{"formula": "monoclinic HfO2", "sg": "P21/c", "case": "interstitial C, net spin 1 μB at charge -1 and 0 μB at charge -2, in a metastable form at charge -1", "xc": "HISS", "remark": "one charge is never the lowest (negative U); such values missed their lab check", "reorganisation energy λ for q = -1, starting at the q = -2 equilibrium geometry [eV]": 1.22, "mean number of phonons emitted (Huang–Rhys factor) on relaxing in charge state -1 from the charge -2 geometry": 36, "effective vibrational energy ħΩ of the charge -1 state along the -1/-2 configuration coordinate [meV]": 28, "reorganisation energy λ for q = -2, starting at the q = -1 equilibrium geometry [eV]": 1.25, "mean number of phonons emitted (Huang–Rhys factor) on relaxing in charge state -2 from the charge -1 geometry": 32, "effective vibrational energy ħΩ of the charge -2 state along the -1/-2 configuration coordinate [meV]": 34}
{"formula": "surface-hydroxylated m-ZrO₂(-111) (4.5 OH_br/nm²)", "case": "Zr atom (in C4H13N2OZr; bonded to 2 N and O, and to 2 O of the surface) of the adsorbed product of the step O-Zr(NMe2)3* + H2O → O-Zr(NMe2)2(OH)* + HNMe2 (earlier: Zr(NMe2)4 binds at O-H and loses NMe2 as HNMe2), adsorbate coverage of 0.75 per nm²", "xc": "r²SCAN on r²SCAN+rVV10 geometries", "remark": "the product may have lower forms", "ground-state q_Bader(Zr) [e]": 2.47, "net Bader charge of the core-ionized zirconium atom, core-hole charge included [e]": 2.45, "adsorbate Bader electron gain in the core-hole state (overstates charge transfer)": 0.43}
{"formula": "pristine Si(001)(2×1)", "case": "band of the symmetric C-H stretch of CH3 bonded to Si (one mode per cell) at the reacting site after the step SiH3CH3(g) → SiH2CH3* + H* (at neighbouring atoms of two dimers in one row (bare Ge and bare Ge)), in-plane cell area of 2.4 nm²", "xc": "r²SCAN+rVV10", "remark": "the product may have lower forms", "average bond length for the stretching mode [Å]": 1.094, "Cartesian interatomic force constant along the bond [eV/Å²]": 30.1}
{"formula": "amorphous InGaZnO4 with 6.9 OH per nm²", "case": "surface O atom (bonded to H, Zn and Ga; 0.5 Å below the adsorbate-free surface's top heavy atom) beside reacted hexafluoroacetylacetone (enol) (split into C5HF6O2 (on Ga) and H (on O)), coverage 0.86 per nm²", "xc": "PBEsol ΔSCF on r²SCAN+rVV10 geometries", "remark": "its lab check passed, but had no case like this; one small patch, and a learned potential made the glass; the surface is metastable, as it has a lower form; other products may be lower", "O 1s XPS peak position on a binding-energy scale zeroed at the adsorbate-free surface's vacuum level and calibrated with one measured line [eV]": 536.86, "XPS chemical shift of O 1s from the substrate component [eV]": 2.21}
{"formula": "amorphous hydrogenated silicon-rich nitride (SiN:H) with 13 atomic percent hydrogen (simulation cell Si₅₂N₅₆H₁₆)", "case": "reaction Si-Si + HF → Si-F + H-Si of one molecule with one Si-Si bond, at one 2.44 Å bond picked for a low product, with the attacked Si bonded to 3 N and 1 Si, and the leaving Si to 3 N and 1 Si at angles of 90°, 114° and 119° to the bond", "xc": "transition-state theory on r²SCAN+rVV10", "remark": "not checked against measurements; the glass is a bond-switching model; the highest of 2 saddles; a higher saddle may lie on the way; no tunnelling or back reaction", "log10 prefactor (s⁻¹, incl. ZPE term, 900 °C)": 13.7}
{"formula": "hydroxylated α-cristobalite SiO₂(101) (4.9 OH/nm², single silanols)", "case": "etch step (*O)3Ge(OH) + HF(g) + H2O(g) → (*O)3GeF + H2O(g) + H2O(g) (HF replacing OH, with H2O as the proton's relay; Ge in place of the reacting Si atom), simulation cell of 1.63 nm²", "xc": "HSE06-D3(BJ)//r²SCAN+rVV10", "remark": "not checked against measurements", "ΔE_ads of the co-adsorbed reactant pair (negative if favorable) [eV]": -1.27, "net energy change from isolated reactants to isolated products [eV]": -0.09, "ΔE_rxn from isolated reactants to adsorbed products (before desorption) [eV]": -1.13, "ΔE_des for removal of both gas-phase products [eV]": 1.04}
{"formula": "W (tungsten)", "sg": "Im-3m", "case": "indium–vacancy pair moving on the tungsten sublattice, path: the lowest for long-range travel", "xc": "RPBE", "migration energy [eV]": 2.00}
{"formula": "SiCl₂I₂(a) → SiCl₂I(a) + I(a) on the Si-terminated (112) face of the tetragonal polymorph of MoSi₂", "xc": "harmonic transition-state theory on r²SCAN+rVV10//rev-vdW-DF2", "remark": "the same calculation in rev-vdW-DF2 missed its lab check on barriers", "log10 of the site-normalized backward rate constant in s⁻¹ at unit coverages, 300 °C": -2.5, "log10 of the reactive sticking coefficient at 300 °C": -0.1}
{"formula": "the (33-61) twin boundary in WC-type TaN", "xc": "LDA + Landauer transport", "remark": "the same calculation in r2SCAN missed its lab check on pure metals' clean boundaries; sensitive to the cell, as the crystal has few channels; its magnetic state is unsure", "spin-up areal resistance [fΩ m²]": 128, "RA_↓ [fΩ m²]": 148}
{"formula": "the gas-phase reaction GaH2Br → GaHBr + H", "xc": "a collision-limit estimate on ωB97M(2)//PBE0-D3(BJ)", "remark": "not checked against measurements", "upper-bound log10 k(p→∞) at 200 °C, with k in s⁻¹": -19.2, "upper-bound log10 k(p→∞) at 300 °C, with k in s⁻¹": -12.9, "upper-bound log10 k(p→∞) at 400 °C, with k in s⁻¹": -8.5}
{"formula": "gadolinium- and scandium-doped Pca2_1 HfO₂ with the two dopants on 6.25% and 6.25% of the cation sites respectively and 3.12% of the O sites vacant for charge compensation", "case": "unstressed, disorder represented by a single Hf₂₈Gd₂Sc₂O₆₂ quasirandom cell", "xc": "DFT-LDA", "remark": "not checked against measurements", "Hill-averaged bulk modulus [GPa]": 226, "modulus of rigidity (Hill average) [GPa]": 101}
{"formula": "SnMe(NMe2)3 adsorbed on hydroxylated α-Al2O3(0001), with 15.3 bridging OH per nm²", "case": "coverage 0.73 per nm², intact", "xc": "rev-vdW-DF2//r²SCAN+rVV10", "remark": "not checked against measurements", "ΔE_ads (negative means binding) [eV]": -1.01}
{"formula": "a-In–Ga–Zn–O with cation ratio In:Ga:Zn = 1:1:4", "case": "O atom (bonded to 4 Zn; 3.18 Å from the defect) at an O vacancy holding one H (charge +1; as H on metal; the missing O was bonded to 2 Ga and 1 Zn; nearest metals Zn at 1.9 Å, Ga at 1.9 Å, Ga at 1.9 Å, Ga at 3.2 Å and Ga at 3.4 Å)", "xc": "HSE06 on r²SCAN geometries", "remark": "such values missed their lab check; a learned potential made the glass", "nuclear quadrupole coupling constant C_Q of ¹⁷O [MHz]": -2.96}
{"formula": "bare Ru(0001)", "case": "reaction RuO4 → RuO3* + O* at a full inhibitor layer of aniline (bound by aniline → C6H6N* + ½ H2; 1.9 per nm²), less one molecule per cell,, 1.57 nm² cell, gas at 10 Pa", "xc": "transition-state theory on r²SCAN+rVV10", "remark": "not checked against measurements; an unconfirmed saddle; with estimated vibrations", "log10(r_net / s⁻¹) per site at 150 °C, competing reactions neglected": 4.3, "log10(r_net / s⁻¹) per site at 250 °C, competing reactions neglected": 4.3, "log10(r_net / s⁻¹) per site at 350 °C, competing reactions neglected": 4.2}
{"formula": "gaseous SiMe3(OAc)⁻", "case": "doublet, anion of: (acetato)trimethylsilane", "xc": "ωB97X-D3(BJ)", "remark": "the ion is at best metastable", "Hirshfeld spin population on the acetato ligand": 0.95}
{"formula": "neutral Rh atom interacting with a neutral Au atom in vacuum", "case": "lowest-lying state found, central collision (b = 0), energy in the centre-of-mass frame", "xc": "scalar-relativistic Hartree-Fock", "remark": "not checked against measurements", "r_min at 1 eV [Å]": 2.169, "r_min at 3 eV [Å]": 2.023, "r_min at 10 eV [Å]": 1.787, "r_min at 30 eV [Å]": 1.520, "r_min at 100 eV [Å]": 1.225, "r_min at 300 eV [Å]": 0.978}
{"formula": "N on O's site in a stack of orthorhombic Hf0.5Zr0.5O2 between W(001) electrodes with 6.0 more O per nm²", "case": "site bound to 2 Hf and 1 Zr in the o-Hf₀.₅Zr₀.₅O₂ layer, 9.1 Å away from the electrode's terminating plane at interface 2, defect density 7.5 × 10¹³ cm⁻²", "xc": "r²SCAN", "remark": "one site in one model", "defect charge state in electronic equilibrium with the electrode [e]": -1, "electron transfer to the electrode from the defect (QTAIM/Bader), number of electrons": -0.39, "QTAIM atomic charge of N [e]": -1.71, "shortest bond distance from the N atom, to a neighboring Hf [Å]": 2.04}
{"formula": "Hf(NEtMe)4 adsorbed on bare β-Mo2N(001)", "case": "coverage 0.69 per nm², intact", "xc": "vdW-DF2", "remark": "the surface is metastable, as it has a lower form", "shortest interfacial Hf-Mo bond, adsorbate Hf to substrate Mo [Å]": 3.09}
{"formula": "Mo (molybdenum)", "sg": "Im-3m", "case": "(3 3 -2) surface plane, stepped surface with (110) terraces, unreconstructed", "xc": "LDA on rescaled PBEsol geometries", "remark": "not checked against measurements", "work function φ [eV]": 4.26}
{"formula": "a-In–Ga–Zn–O with cation ratio In:Ga:Zn = 5:1:6", "case": "metal with a share of the trapped electrons at an O vacancy (charge 0)", "xc": "HSE06 on r²SCAN geometries", "remark": "such values missed their lab check, which had only other elements; a learned potential made the glass; some sites may ionize in a larger cell; some sites include a lasting rearrangement of the glass", "mean magnitude of the ¹¹⁵In quadrupolar coupling constant C_Q over 15 sites where that atom is In [MHz]": 260, "minimum magnitude of the ¹¹⁵In quadrupolar coupling constant C_Q over 15 In sites [MHz]": 86, "max. absolute ¹¹⁵In QCC (C_Q, 15 In sites) [MHz]": 374, "spread (1 s.d.) in the absolute value of the nuclear quadrupole coupling constant C_Q of ¹¹⁵In among 15 sites where the atom is indium [MHz]": 78, "average absolute ¹¹⁵In quadrupole coupling constant C_Q for the 8 sites where In is bonded to 3 O [MHz]": 264, "average absolute ¹¹⁵In quadrupole coupling constant C_Q for the 6 sites where In is bonded to 4 O [MHz]": 252}
{"formula": "4H-silicon carbide", "case": "molybdenum atom occupying a silicon lattice site, at the k site of Si, total magnetic moment 1 μ_B for q = +1 and 2 μ_B for q = 0", "xc": "DD-r²SCAN", "remark": "such values missed their lab check", "emission FWHM at 0 K for electron capture in charge state +1 [eV]": 0.40, "photoluminescence linewidth at 0 K for recombination of a valence-band hole with the defect in charge state 0 [eV]": 0.40}
{"formula": "neutral Lu atom interacting with a neutral W atom in vacuum", "case": "spin treatment: unrestricted, state: lowest found", "xc": "scalar-relativistic r²SCAN", "Nα − Nβ at R = 0.4 Å": 1, "Nα − Nβ at R = 0.45 Å": 5, "Nα − Nβ at R = 0.5 Å": 1, "Nα − Nβ at R = 0.6 Å": 1, "Nα − Nβ at R = 0.7 Å": 1, "Nα − Nβ at R = 0.8 Å": 1}
{"formula": "ScGe", "sg": "Cmcm", "case": "(011) top surface, current in that plane and perpendicular to [100], single crystal with fully diffuse surfaces", "xc": "r²SCAN + a Boltzmann size-effect model", "remark": "not checked against measurements; its bulk resistivity comes from a calculation that missed its lab check", "295 K resistivity of a 5 nm-thick film [μΩ·cm]": 74.8, "295 K resistivity of a 10 nm-thick film [μΩ·cm]": 51.7, "295 K resistivity of a 20 nm-thick film [μΩ·cm]": 40.3}
{"formula": "Ge(100)-(2×1) surface made up of H–Ge–Ge–OH dimers with all OH groups on one side of the row", "case": "band of the rock of CH3 bonded to C (the 2nd highest in wavenumber of 3 such; 3 modes per cell) at the reacting site after the step O-H* + Hf(NEtMe)4 → O-Hf(NEtMe)3* + HNEtMe, in-plane cell area of 1.3 nm²", "xc": "GGA-PBEsol", "remark": "the product may have lower forms", "intensity-weighted average harmonic wavenumber [1/cm]": 872}
{"formula": "W monomer on monolayer WSe₂", "xc": "r²SCAN+rVV10", "remark": "this method missed its lab check on metal adatoms; one such structure, met by chance", "atomic adsorption energy with respect to the isolated atom, once incorporated into or reconstructing the surface [eV]": -3.949}
{"formula": "Pt (platinum)", "sg": "Fm-3m", "case": "Mo replacing Pt at the peak of the γ-surface path for a 1/6[11-2] displacement on (111)", "xc": "RPBE on r²SCAN geometries", "remark": "not checked against measurements; the reference site may not be converged", "E_seg at the site nearest the fault plane, negative for binding [eV]": -0.028, "E_seg at the most stable site near the fault, negative for binding [eV]": -0.042}
{"formula": "gas-phase dissociative electron attachment e⁻ + ZnEt → Zn + C2H5⁻", "xc": "ωB97M-V//ωB97X-D3(BJ)", "remark": "not checked against measurements", "thermodynamic threshold energy at 0 K [eV]": 0.66}
{"formula": "rutile-type TiO₂–ZrO₂ superlattice with (001) interfaces", "case": "3 and 3 cation planes in turn, stress-free, space group Amm2", "xc": "r²SCAN+rVV10", "remark": "not checked against measurements", "ECoN(Zr)": 6, "Δr_max(Zr) from the ideal site [Å]": 0.10, "Δr_max(O) from the ideal site [Å]": 0.14}
{"formula": "neutral Pd atom interacting with a neutral Bi atom in vacuum", "case": "ΔE = E_pair − ΣE_atom, lowest electronic state identified", "xc": "scalar-relativistic MP2", "remark": "not checked against measurements; lacks spin-orbit coupling, which matters here", "pair interaction energy at an interatomic distance of 1.2 Å [eV]": 137.6, "pair interaction energy at an interatomic distance of 1.3 Å [eV]": 88.53, "pair interaction energy at an interatomic distance of 1.4 Å [eV]": 56.28, "pair interaction energy at an interatomic distance of 1.5 Å [eV]": 35.40, "pair interaction energy at an interatomic distance of 1.6 Å [eV]": 21.77, "pair interaction energy at an interatomic distance of 1.8 Å [eV]": 6.955}
{"formula": "beta-silicon nitride", "sg": "P6₃/m", "case": "phosphorus atom occupying a silicon lattice site, spin state with total moment 0 μB for defect charge -1 and 1 μB for defect charge -2", "xc": "r²SCAN + one-dimensional multiphonon theory with HSE06 coupling", "remark": "it has rearranged away from the named sites; one charge is never the lowest (negative U); other routes probably dominate; such values missed their lab check badly, and real capture can be far faster", "σp (direct multiphonon, 300 K, q = -2) [cm²]": 3e-24}
{"formula": "atomic N overlayer on Ni-terminated δ-Ni₂Si(100), with axes b < a < c", "case": "in-plane cell area 1.05 nm²", "xc": "RPBE//rev-vdW-DF2", "remark": "not checked against measurements; the surface itself rearranges", "average formation energy per adsorbate at a coverage of 5.7 nm⁻², relative to gas-phase N₂ [eV]": 0.77}
{"formula": "ZnCl + Cl⁻ channel of DEA to gaseous ZnCl₂", "xc": "ωB97M-V//ωB97X-D3(BJ)", "remark": "not checked against measurements", "thermodynamic threshold energy at 0 K [eV]": 0.82}